| Crystal | Space group | System | Theory | Result |
|---|---|---|---|---|
| Ca3MgO | Pm-3m | - | BLYP | computed band gap 0.00 eV |
| HgSb2Te2Cl2 | C2/m | - | DFT-HSE06 | electron effective mass m* 0.15 m₀ |
| LaAs2O4I | P4/mmm, tetragonal | - | DFT-PBEsol | electronic density of states near the Fermi level (within about 0.2 eV) 0.054 states/eV per atom |
| VMo3 | Fm-3m | on the lattice of VCr3 | DFT (LDA) | electronic density of states near the Fermi level (within about 0.2 eV) 0.479 states/eV per atom; average electron speed at the Fermi level 7.807 10⁵ m/s |